Mg3Pd4Sb (space group R-3m)
functional: DFT (r2SCAN)
remark: metallic, and in good metals electrons carry most of the heat
Pugh's ductility index (B/G): 2.83
vl: 4.57 km s⁻¹
sound velocity vT (shear mode): 2.24 km s⁻¹
average speed of sound: 2.52 km s⁻¹
characteristic Debye temperature Θ: 295 K
amorphous limit of the lattice thermal conductivity: 0.78 W/m·K

Cr3O8 (space group C2/m)
functional: r2SCAN+U+rVV10
Pugh's ductility index (B/G): 1.51
vl: 4.50 km s⁻¹
sound velocity vT (shear mode): 2.67 km s⁻¹
average speed of sound: 2.96 km s⁻¹
characteristic Debye temperature Θ: 380 K
amorphous limit of the lattice thermal conductivity: 1.0 W/m·K

Li2SeO4 (lithium selenate) (space group R-3)
functional: DFT (r2SCAN)
Pugh's ductility index (B/G): 2.47
vl: 5.14 km s⁻¹
sound velocity vT (shear mode): 2.63 km s⁻¹
average speed of sound: 2.95 km s⁻¹
characteristic Debye temperature Θ: 379 K
amorphous limit of the lattice thermal conductivity: 1.1 W/m·K

ZnIn2Te3S (space group P1)
functional: r2SCAN+rVV10
Pugh's ductility index (B/G): 1.86
vl: 3.23 km s⁻¹
sound velocity vT (shear mode): 1.81 km s⁻¹
average speed of sound: 2.01 km s⁻¹
characteristic Debye temperature Θ: 191 K
amorphous limit of the lattice thermal conductivity: 0.39 W/m·K